First-principles data

formula	space group	case	theory	remark	formation enthalpy [eV]
ordered LiMg$_{0.5}$Zn$_{0.5}$Ag$_2$	R$\bar{3}$m	neutral Li on the Mg site (Li$_\text{Mg}$), 32-atom cell, chemical potentials of the pure elements	GGA-PBE	-	0.05
CuAu-ordered In$_{0.5}$Ga$_{0.5}$P	-	neutral In vacancy defect (Vac$_\text{In}$), 32-atom cell, chemical potentials of the pure elements	GGA-PBEsol	doubtful: it includes the strain energy of another functional's geometry	4.11
ordered Ge$_{0.3}$Si$_{0.7}$	R3m	neutral Si on the Ge site (Si$_\text{Ge}$) (site 3 of 3), 30-atom cell, Si-rich growth conditions	SevenNet-0 (machine-learned potential)	-	-0.02
SnGe2SSe2	P3m1	neutral Sn-on-Ge antisite (next to 3 S and 3 Se), 24-atom cell, from the pure elements	MACE-MPA-0 (machine-learned potential)	-	-0.37